adlayer of MeCp on Si-terminated HfSi(210) (axes b < c < a), surface cell area 2.14 nm²
functional: rev-vdW-DF2
Φ at 1.9 adsorbates per nm²: 3.86 eV
q_Bader per adsorbate (average, 1.9 nm⁻²): -0.56 e
Φ at 2.3 adsorbates per nm²: 3.77 eV
q_Bader per adsorbate (average, 2.3 nm⁻²): -0.57 e
Φ at 2.8 adsorbates per nm²: 3.68 eV
q_Bader per adsorbate (average, 2.8 nm⁻²): -0.57 e